Computed values

Compound  System  Theory  Result
association complex formed by TaH2Br3 and AlH3 in the gas phase before they exchange ligands to yield TaH3Br2 and AlH2Br  singlet  ωB97X-D3(BJ)  scissile Ta–Br bond distance 2.43 Å; Mayer bond order (MBO) of the Ta–Br bond cleaved during the reaction 1.22; scissile Al–H bond distance 1.72 Å; Mayer bond order (MBO) of the Al–H bond cleaved during the reaction 0.40; Ta-H bond distance (bond that forms during the reaction) 1.89 Å; Ta-H Mayer bond order (bond formed by the reaction) 0.49
the gas-phase ligand exchange TaHBr4 + SiH4 → TaH2Br3 + SiH3Br  -  ωB97X-D3(BJ)  d(Ta-Br) for the reacting bond of reactant 1 2.41 Å; first-reactant Mayer bond order for the Ta–Br bond that undergoes reaction 1.21; Hirshfeld charge q_Ta in reactant 1 0.47 e; length of the reacting Si–H bond in the second reactant 1.48 Å; Mayer bond order of the reacting Si-H bond in the second reactant 0.96; Hirshfeld atomic charge q(Si) in the second reactant 0.29 e